First-principles data

Compound  Symmetry  Theory  Largest spin moment on one atom [μB]
C6N6NiPt  Fm-3m, No. 225  DFT-PBEsol  1.552